First-principles data

* InAl<sub>2</sub>Ga<sub>3</sub>N<sub>6</sub> (P1): PET-OMAD-S (machine-learned potential) isotropic aggregate V<sub>P</sub> 7.401 km/s, transverse sound velocity v<sub>t</sub> of the polycrystalline aggregate 4.126 km/s, Debye temperature from elastic constants 603.1 K
* Rb2MgCl2Br2 (I4/mmm): LDA+U mean electronic dielectric constant ε<sub>∞</sub> 2.866, polarization-averaged long-wavelength refractive index 1.693, linear birefringence (e-ray index minus o-ray index) 0.006
* Li2BaCaSbAs (C2/m): SCAN (remark: doubtful: it includes the strain energy of another functional's geometry) mixing energy relative to Li<sub>2</sub>BaCaAs<sub>2</sub> and Li<sub>2</sub>BaCaSb<sub>2</sub> in the P-3m1 structure 15.56 meV per atom
* IrPdCuGa (F-43m): PET-MAD-S 1.6 (machine-learned potential) bulk modulus B<sub>0</sub> 207 GPa